Computed values

We ran r2SCAN+rVV10//rev-vdW-DF2 on the reaction RuCp2* → Ru(cyclo[CCHCHCHCH])(Cp)* + H* on Ru(0001) precovered with 7.5 NH per nm² (1.59 nm² cell) (remark: the same calculation in rev-vdW-DF2 missed its lab check on clean surfaces' barriers; it binds differently on the clean surface) and found that its energy of the transition state less that on the clean surface, both relative to the gas is 0.57 eV.